When monoclinic BaIrO3 (space group C2/m) is calculated with r2SCAN, the D(E) averaged from about 0.4 eV below to about 0.4 eV above E_F is 0.349 states/eV per atom, the spin polarisation near the Fermi level is -38.17 % and the largest on-site spin moment is 0.595 μB.
When a tungsten-for-niobium substitution in orthorhombic NbAu (space group Cmme, No. 67) (1 in 16) is calculated with r2SCAN+SOC, the D(E) averaged from about 0.4 eV below to about 0.4 eV above E_F is 0.603 states/eV per atom.
We ran PBEsol on Hg substituting for In in In4Ga3AlSe8 (space group P-42m) (1 in 8) and found that its D(E) averaged from about 0.4 eV below to about 0.4 eV above E_F is 0.198 states/eV per atom.
We ran HSE06 on rhombohedral Cu2Cr3SbS8 (space group R-3m, No. 166) and found that its D(E) averaged from about 0.4 eV below to about 0.4 eV above E_F is 0.095 states/eV per atom, its spin polarisation near the Fermi level is 24.14 % and its largest on-site spin moment is 2.962 μB.
We ran PBEsol on a zirconium-for-hafnium substitution in rhombohedral Ti2Hf2MoC5 (space group R-3m, No. 166) (1 in 8) and found that its D(E) averaged from about 0.4 eV below to about 0.4 eV above E_F is 0.251 states/eV per atom.
We ran BEEF-vdW on a neutral cobalt-site vacancy in tetragonal CoNi2AgAl4 (space group P4/mmm, No. 123) (32-atom cell) and found that its D(E) averaged from about 0.4 eV below to about 0.4 eV above E_F is 0.433 states/eV per atom and its largest on-site spin moment is 0.001 μB.
We ran HISS on orthorhombic MoMn2B4 (space group Immm, No. 71) and found that its D(E) averaged from about 0.4 eV below to about 0.4 eV above E_F is 0.180 states/eV per atom, its spin polarisation near the Fermi level is 0.99 % and its largest on-site spin moment is 3.252 μB.
We ran r2SCAN+SOC on a lithium-for-palladium substitution (next to 7 Ga, 1 Hf and 6 Pd) in trigonal HfPd3Ga2 (space group P-3m1, No. 164) (1 in 18) and found that its D(E) averaged from about 0.4 eV below to about 0.4 eV above E_F is 0.415 states/eV per atom.
We ran LDA on a boron-for-carbon substitution in hexagonal LaCo3CuC (space group P6/mmm, No. 191) (1 in 6) and found that its D(E) averaged from about 0.4 eV below to about 0.4 eV above E_F is 1.025 states/eV per atom.
We ran r2SCAN+D3(BJ) on a neutral interstitial oxygen atom in hexagonal CaCuAs (space group P-6m2, No. 187) (24-atom cell) and found that its D(E) averaged from about 0.4 eV below to about 0.4 eV above E_F is 0.227 states/eV per atom.
We ran HSE06 on a gold-for-iridium substitution in hexagonal V2Ru3Ir3 (space group P-6m2, No. 187) (1 in 9) and found that its D(E) averaged from about 0.4 eV below to about 0.4 eV above E_F is 0.642 states/eV per atom.
We ran PBEsol on orthorhombic SrNi2Si (space group Pmmn, No. 59) and found that its D(E) averaged from about 0.4 eV below to about 0.4 eV above E_F is 0.481 states/eV per atom.
We ran HISS on a neutral antimony-on-silicon antisite defect in tetragonal Ni9Si2Sb (space group P4/mmm, No. 123) (48-atom cell) (remark: doubtful: the average over energy may be far from the value at the Fermi level itself, and can even change the other way) and found that its D(E) averaged from about 0.4 eV below to about 0.4 eV above E_F is 0.290 states/eV per atom.
When Si substituting for B in CaInB2O6 (space group R-3) (1 in 8) is calculated with HSE06 (remark: doubtful: the cell isn't fully relaxed), the D(E) averaged from about 0.4 eV below to about 0.4 eV above E_F is 0.327 states/eV per atom.
When a zirconium-for-tungsten substitution (next to 8 W) in cubic V3W5 (space group Im-3m, No. 229) (1 in 20) is calculated with HSE06, the D(E) averaged from about 0.4 eV below to about 0.4 eV above E_F is 0.607 states/eV per atom.
We ran r2SCAN on a neutral interstitial carbon atom in orthorhombic NiCu11Sn4 (space group Pmm2, No. 25) (32-atom cell) and found that its D(E) averaged from about 0.4 eV below to about 0.4 eV above E_F is 0.261 states/eV per atom.
When a neutral Si vacancy (site 1 of 2) in Cu2Si (space group P-62m) (27-atom cell) is calculated with r2SCAN, the D(E) averaged from about 0.4 eV below to about 0.4 eV above E_F is 0.249 states/eV per atom.
When a neutral indium-on-niobium antisite defect in tetragonal Nb2In (space group I4/mmm, No. 139) (27-atom cell) is calculated with PBEsol, the D(E) averaged from about 0.4 eV below to about 0.4 eV above E_F is 0.819 states/eV per atom.
We ran optB88-vdW on a neutral hafnium-site vacancy in monoclinic HfZrAs2S2 (space group C2, No. 5) (30-atom cell) and found that its D(E) averaged from about 0.4 eV below to about 0.4 eV above E_F is 0.283 states/eV per atom.
When orthorhombic ordered Zr0.5Ti1.5N (space group Amm2, No. 38) is calculated with HSE12, the D(E) averaged from about 0.4 eV below to about 0.4 eV above E_F is 0.332 states/eV per atom.
We ran HISS on a neutral gallium-site vacancy (next to 6 Ga, 4 Pt and 4 Ru) in tetragonal Ru2PtGa3 (space group P4/mmm, No. 123) (24-atom cell) and found that its D(E) averaged from about 0.4 eV below to about 0.4 eV above E_F is 0.325 states/eV per atom.
When hexagonal V5BGe3 (space group P63/mcm, No. 193) is calculated with r2SCAN, the D(E) averaged from about 0.4 eV below to about 0.4 eV above E_F is 0.689 states/eV per atom.
We ran HSE06 on a silver-for-indium substitution in monoclinic Ca2Zn3In (space group Cm, No. 8) (1 in 4) and found that its D(E) averaged from about 0.4 eV below to about 0.4 eV above E_F is 0.416 states/eV per atom.
We ran HSE06 on monoclinic In8Al8S15I (space group Cm, No. 8) and found that its D(E) averaged from about 0.4 eV below to about 0.4 eV above E_F is 0.048 states/eV per atom.